Computed values

crystal  symmetry  case  method  remark  result
parallel bilayer of GaS on H-MoTe2 in AbA BccB stacking  -  sites lettered from the bottom, anions in capitals, strained to a common lattice  HSE06 on r²SCAN+rVV10 geometries  not checked against measurements  VBM energy at K with the top-side vacuum level set to zero -5.228 eV; contribution of layer 1 from the bottom to the valence band maximum 100 %; contribution of layer 2 from the bottom to the valence band maximum 0.00 %; conduction band edge at K with respect to the vacuum level above the slab -3.763 eV; fraction of the CBM probability density in layer 1 from the bottom 100 %; fraction of the CBM probability density in layer 2 from the bottom 0.00 %
Ge–H bond cleavage by H2O in the Ge(SiH3)3–H cluster model of SiGe in aqueous solution  -  3 further explicit waters, in pure water, direct path with no adduct  r²SCAN-D4/SMD//B3LYP-D4  this method missed its lab check  G(reactant complex) − G(separated reactants) at 25 °C 19.5 kJ mol⁻¹; ΔG‡ vs. separated reactants (Ge–O formation, Ge–H cleavage, H transfer, 25 °C) 181.5 kJ mol⁻¹; product-complex free energy at 25 °C, referenced to the free reactants 30.5 kJ mol⁻¹
the aqueous cleavage of the Si-N bond of Si(NH2)3-N(SiH3)2 (a cluster model of silicon nitride) by acetic acid  -  3 further explicit waters, etchant at 1 mol/L, associative path  ωB97M-V/C-PCM//B3LYP-D4  this method missed its lab check  G(reactant complex) − G(separated reactants) at 25 °C 18.4 kJ mol⁻¹; relative Gibbs energy of TS1 (Si-O formation, 25 °C, separated reactants taken as zero) 72.9 kJ mol⁻¹; Gibbs energy change from the separated reactants to the first intermediate (adduct) at 25 °C 26.4 kJ mol⁻¹; Gibbs free energy of TS2 (3 H transfers) relative to the separated reactants at 25 °C 76.5 kJ mol⁻¹; relative Gibbs energy of the adduct INT2 (25 °C, separated reactants as zero) -30.5 kJ mol⁻¹; TS3 free energy referenced to the free reactants (Si-O bond making, 25 °C) 21.9 kJ mol⁻¹
polar orthorhombic (Pca21) HfO2 with Al on 3.12% of the cation sites and F on 1.56% of the anion sites  -  stress-free, one quasi-random Hf31AlO63F cell, uniform polarization reversal with the polar and spacer layers swapping roles  DFT (LDA)  the same calculation in r2SCAN+rVV10 missed its lab check; real films switch at far lower fields  intrinsic coercive field from the maximum slope of the switching path, forward 20.3 MV/cm; E_c,int from the path's maximum slope, backward direction 17.8 MV/cm
amorphous SiO2 with 4.1 OH per nm²  -  HfCl4 adsorbed on a full inhibitor layer of acetic acid (bound by AcOH + OH* → C2H3O2* + H2O; 3.4 per nm²), 1.45 nm² cell  ωB97M-V//r²SCAN+rVV10  not checked against measurements; one patch of a glass that a learned potential made; the slab has a lower form  non-dissociative adsorption energy (negative if bound) -1.45 eV
bare Ru(0001)  -  tricarbonyl(2,3-dimethylbutadiene)ruthenium adsorbed on a full inhibitor layer of bis(dimethylamino)dimethylsilane (bound by SiMe2(NMe2)2 → SiC6H17N2* + ½ H2; 1.9 per nm²), 1.57 nm² cell  transition-state theory on optB88-vdW//r²SCAN+rVV10  not checked against measurements; with estimated vibrations  base-10 logarithm of the rate constant for desorption of the intact molecule in s⁻¹ at 150 °C 11.5; base-10 logarithm of the rate constant for desorption of the intact molecule in s⁻¹ at 250 °C 12.9
an extra Al atom in hydrogenated amorphous silicon carbonitride (SiCN:H) with 21% H  -  charge +3, Fermi level at mid-gap, mean over cells' lowest sites  DFT (r2SCAN)  not checked against measurements; the glass is a bond-switching model; the guest binds to a flaw of the glass in some cells  incorporation energy with respect to bulk Al 1.34 eV; solution energy referenced to the isolated Al atom -2.24 eV
cubic Nb (columbium)  Im-3m  free-standing 0.67 nm thick (111) film, 7 atomic layers, 300 K, current along [10-1]  PBEsol + non-self-consistent spin-orbit coupling on rescaled r²SCAN geometries  not checked against measurements; functionals differ widely on its moments  ballistic electrical conductance per unit transverse length 6.03 G₀/nm; G_ballistic/A 0.704 ×10¹⁵ S/m²; ballistic conductance per area normalized to the bulk value 0.368; conductivity ratio σ/σ_bulk assuming equal, constant relaxation times 0.207
amorphous phosphosilicate with a 1:8 phosphorus-to-silicon atom ratio (represented by Si32P4O74)  -  reaction Si-O + H2O → Si-OH + H-O of one molecule with one Si-O bond, at one 1.6 Å bond picked as typical, with the attacked Si bonded to 4 O, and the leaving O to 2 Si at an angle of 161° to the bond  r²SCAN+rVV10  not checked against measurements; the glass is a bond-switching model  pre-reactive complex energy relative to the separated reactants (free molecule and empty glass) -0.42 eV
crystalline Si3Ge (P-4m2) with 7.5×10²⁰ cm⁻³ of Al impurities at 6.25% Ge-site occupancy  -  ordered alloy, periodic array of neutral dopants, at the undoped r2SCAN lattice, no spin-orbit coupling  DFT (r2SCAN)  the same calculation in HSE06 missed its lab check  hole optical effective mass along c from the rigid bands of the pristine host at equal carrier density 0.343 m_0; optical mass m*_opt normal to c (undoped host, rigid bands, same hole concentration) 0.344 m_0
alpha-beryllium monoxide  -  F_i defect, in the lowest form on its migration path  DFT (PBEsol)  a rival form or path lies close; not checked against measurements  ΔV_rel (q = -1, E_F = E_V) 13.2 Å3; trace of the relaxation volume tensor for q = -1, E_F at the CBM 5.5 Å3
H3PO4-mediated Ga–As bond scission in the GaAs model cluster Ga(OH)2(H2O)-AsH2 in water  -  6 further explicit waters, etchant at 1 mol/L, a path on which the metal first binds the new group  r²SCAN-D4/SMD//B3LYP-D4  this method missed its lab check; in ωB97M-V/SMD it lies below a neighboring minimum, so is no barrier from that side; the vibrations don't confirm a saddle; includes the metal's uptake of water; the metal may hold too few waters  Gibbs energy ΔG of the Ga–As bond-breaking transition state TS3 at 25 °C referenced to infinitely separated reactants -17.9 kJ mol⁻¹
one Cl atom on free-standing monolayer h-BN with a divacancy  -  where it lands  r²SCAN+rVV10  -  highest harmonic vibrational frequency of the guest (sheet fixed) 354 1/cm; wavenumber of the guest's 2nd highest vibration in the harmonic approximation (sheet immobilised) 350 1/cm; harmonic wavenumber ν̃ of the 3rd highest guest mode (rigid sheet) 158 1/cm
chlorine-passivated Si0.5Ge0.5(100)-(2×1) surface with a single Cl on every dimer atom  -  GeH4 adsorbed, 1.22 nm² cell, gas at 10 Pa  transition-state theory on ωB97M-V//r²SCAN+rVV10  not checked against measurements; one random arrangement of the alloy  base-10 logarithm of the equilibrium fractional coverage of the intact adsorbate at 250 °C, without reactions -8.4
gaseous TaO(OH)  -  name: hydroxooxotantalum  r²SCAN-D4//ωB97X-D3(BJ)  -  singlet–triplet electronic energy gap (E_T − E_S) 0.21 eV
AlN(10-10) with Al-NH2 and N-H surface groups, one on each top Al and N atom  -  reaction N-AlMe2* + N2H4 → N-AlMe(NHNH2)* + CH4 (co-reactant's ligand exchange; following N-H* + AlMe3 → N-AlMe2* + CH4; the grafted Al is bonded to one N and one NH2 of the surface), 0.93 nm² cell  r²SCAN+rVV10  the saddle covers only part of the step  R(Al-N) in the transition-state geometry, new bond 1.82 Å; R(H-N) in the transition-state geometry, new bond 1.02 Å; R(H-C) in the transition-state geometry, new bond 1.35 Å; TS bond length of the shorter of the two N–H bonds that are cleaved 1.45 Å; transition-state interatomic distance of the N–H bond broken in the reaction, larger of two values 2.73 Å; R(Al-C) in the transition-state geometry, bond broken 2.11 Å
gas-phase dissociation HNsBu2 → NsBu2 + H  -  parent molecule: di-sec-butylamine  ωB97M-V//ωB97X-D3(BJ)  not checked against measurements  bond dissociation energy at 0 K 3.91 eV
dissociative electron ionisation of an isolated SiHBrI2 molecule into SiHBrI⁺, atomic iodine and 2 outgoing electrons  -  -  B2GP-PLYP-D3(BJ)//ωB97X-D3(BJ)  not checked against measurements  reaction threshold energy from thermochemistry at 0 K 10.44 eV
the reaction BH2OC(CH3)(CHC(CH3)(O))* → acac* + BH2* on Mo(111)  -  acac: acetylacetonate  rev-vdW-DF2  -  breaking B-O bond distance at the TS 1.92 Å; absolute value of the transition-state imaginary frequency, frozen slab 289 1/cm; q_Bader(ads) at the TS -1.82 e; E_ZPE(TS) − E_ZPE(IS) 0.02 eV
appearance of Cl⁺ from gaseous MoClBr4 under electron impact (co-products: MoBr4 + 2 e⁻)  -  -  CCSD(T)//ωB97X-D3(BJ)  not checked against measurements; some of this molecule's thresholds have a large triples correction  reaction threshold energy from thermochemistry at 0 K 14.75 eV
β-trisilicon tetranitride  -  Si_N–H_i center, charge -1, spin 1/2, on the N site with 3 Si at a mean 1.74 Å, about C1 symmetry, nucleus: N with 3 Si at 1.72 to 1.77 Å, 3.63 Å from the atom with the most spin  r²SCAN on HSE06 geometries  this charge is never the stable one; in a test radical the isotropic part was over 25% off the all-electron value  isotropic ¹⁴N hfcc 13.8 MHz; b(¹⁴N) in A∥ = a + 2b 1.38 MHz
sphalerite-structure AlN:(Mg,Ta) with 33.3 at.% Mg and 16.7 at.% Ta relative to all cations  -  stress-free, one quasi-random Al24Mg16Ta8N48 cell  DFT (PBEsol)  not checked against measurements  relative energy with respect to the wurtzite phase 84.6 meV per formula unit
gas-phase dissociation BuPO3H2 → CH3CHCH2CH2P(O)(OH)2 + H  -  parent molecule: butylphosphonic acid  ωB97M-V//ωB97X-D3(BJ)  not checked against measurements  bond dissociation energy at 0 K 4.17 eV
polar orthorhombic (space group No. 29) HfO2 co-substituted with Al (12.5% of cation sites) and Si (6.25% of cation sites) plus compensating O-site vacancies (3.12% of O sites)  -  stress-free, one quasi-random Hf26Al4Si2O62 cell  DFT (PBEsol)  -  direction-averaged clamped-strain static permittivity 24.1; low-frequency dielectric constant along [100], the long axis, at constant strain 18.8; static dielectric tensor component ε_22 at constant strain 25.6; ε_33^S (static, polar axis c) 27.9